Calculated properties

r2SCAN + transition-state theory with r2SCAN vibrations predicts that the Al-Ni compound Al3Ni (Pnma) (0.2 atomic percent excess aluminum) (remark: this method missed its lab check on diffusion in compounds; leaves out a mechanism that could be faster; a lower path may exist) has a Arrhenius activation energy at 300 °C of the net-transport (not tracer) diffusivity of Ni (along b) of 2.40 eV, a log10 of the net-transport (not tracer) diffusivity of Ni in cm²/s at 100 °C (along b) of -34.9, a log10 of the net-transport (not tracer) diffusivity of Ni in cm²/s at 300 °C (along b) of -23.6, a log10 of the net-transport (not tracer) diffusivity of Ni in cm²/s at 400 °C (along b) of -20.5, a prefactor of the net-transport (not tracer) diffusivity of Ni (along b) of 0.003 cm²/s and an activation volume of the net-transport (not tracer) diffusivity of Ni (along b) of 0.37 atomic volumes.